Hf2Sn3Se10 (C2/m) was studied in MACE-MPA-0 (machine-learned potential) (remark: doubtful: it includes the strain energy of another functional's geometry), where its formation energy equals -0.7 eV per atom.
In_Zn (site 3 of 3) in Ba4PdZn3 (Pmm2) (site fraction 1/12) was studied in HISS, where its density of states within about 0.4 eV of the Fermi level equals 0.699 states/eV per atom.
V_Mo^{×} (next to 6 Se) in a sheet of NbMo2Se4Te2 (supercell size: 27 atoms) was studied in HSE, where its work function equals 5.2 eV.
Within r²SCAN+rVV10, In_Mo (site 4 of 4) in Mo2S3Te (Pmm2) (site fraction 1/8) is found to have a lattice constant a of 3.347 Å, a lattice constant b of 12.85 Å, a lattice constant c of 5.775 Å, a mean distance from the doped site to its 6 nearest neighbours of 2.571 Å and a change in volume per atom of 3.100 %.
Within MS1, Ag2FeSnS4 (Fmm2) is found to have a calculated widest gap near the Fermi level of 0.539 eV and a calculated gap between filled and empty levels of 0.539 eV.
A freestanding sheet of Hf2V2S4TeSe3 was studied in GGA-PBEsol, where its density of states within about 0.4 eV of the Fermi level equals 0.536 states/eV per atom, its spin polarisation near the Fermi level equals 58.58 %, its largest spin moment on one atom equals 1.068 μB and its energy of mixing from HfVS2Te2 and HfVS2Se2 as such sheets equals -3.080 meV/atom.
V_Mg^{×} (site 3 of 3) in Li4Mg2SiGe (Cmm2) (32-atom supercell, referenced to the pure elements) was studied in r²SCAN+D3(BJ)-ATM (remark: doubtful), where its formation energy equals 0.5 eV.
Within HSE, La2PdAs(001) (Cmcm) (film thickness 8.7 Å) is found to have a work function of 2.9 eV.
Within GGA-PBEsol, Mg4Rh5Zn(110) (P4/mmm) (film thickness 8.7 Å) is found to have a surface energy of 1.7 J/m².
Cu2InSi(001) (P21/m) (film thickness 12.5 Å) was studied in MACE-MPA-0 (machine-learned potential), where its surface energy equals 0.5 J/m².
Within HSE12, Pb substituting for Al in MoSi2-type Au2Al (I4/mmm) (1 in 9) is found to have a density of states within about 0.4 eV of the Fermi level of 0.236 states/eV per atom.
RhPtNiAl3 (P4mm) was studied in LDA, where its density of states within about 0.4 eV of the Fermi level equals 0.385 states/eV per atom.
V_Cu^{×} (site 2 of 2) in AgCu2I4 (I-4) (supercell size: 35 atoms) was studied in BLYP, where its density of states within about 0.4 eV of the Fermi level equals 0.865 states/eV per atom.
Sb_Sn^{×} in MnSn2SbO8 (Cmmm) (supercell size: 24 atoms) was studied in r²SCAN, where its density of states within about 0.4 eV of the Fermi level equals 0.093 states/eV per atom, its spin polarisation near the Fermi level equals 91.08 %, its net spin moment of the cell equals 8.983 μB and its largest spin moment on one atom equals 3.935 μB.
TaW2Mo8(001) (C2/m) (film thickness 11.9 Å) was studied in GGA-PBEsol, where its work function equals 4.1 eV.
V_In^{×} (site 5 of 7) in In7N6As (P1) (28-atom supercell, referenced to the pure elements) was studied in r²SCAN-L (remark: doubtful: it includes the strain energy of another functional's geometry), where its formation energy equals 2.8 eV.
V_Al^{×} in MgZr2Al (P4/mmm) (supercell size: 36 atoms) was studied in HSE, where its density of states within about 0.4 eV of the Fermi level equals 0.683 states/eV per atom.
Within r²SCAN, V_O^{×} (next to 2 Fe and 2 Ti) in pseudobrookite-type FeTi2O5 (supercell size: 48 atoms) is found to have a net spin moment of the cell of 22 μB and a largest spin moment on one atom of 3.550 μB.
Ti5Rh4Pt (P4/mmm) was studied in PET-OMat-S (machine-learned potential), where its formation energy equals -0.8 eV per atom.
Within PET-OMat-S (machine-learned potential), MgNi5 (Cmmm) is found to have a shear modulus (Hill average) of 74.37 GPa, a Young's modulus (Hill average) of 192.3 GPa, a Poisson's ratio (Hill average) of 0.293, a longitudinal speed of sound in a polycrystal of 5.778 km/s, a transverse speed of sound in a polycrystal of 3.127 km/s and an elastic Debye temperature of 459.5 K.
Within r²SCAN, Au_Pb (site 1 of 4) in Pb4Sn3S6Se (Cm) (site fraction 1/12) is found to have a calculated widest gap near the Fermi level of 0.430 eV and a calculated gap between filled and empty levels of 0.000 eV.
Within GGA-PBEsol, W-site vanadium (site 3 of 3) in W5Mo (P4/mmm) (site fraction 1/20) is found to have a density of states within about 0.4 eV of the Fermi level of 0.494 states/eV per atom.
Within rMS-RPBEl, Hf_Ni in NiAl2O4 (I41/amd) (site fraction 1/4) (remark: doubtful: it includes the strain energy of another functional's geometry) is found to have a substitution energy of -4.8 eV.
V_S^{×} (site 2 of 6) in Hg5ZnS6 (P3m1) (36-atom supercell, referenced to the pure elements) was studied in PET-OMat-S (machine-learned potential), where its formation energy equals 1.1 eV.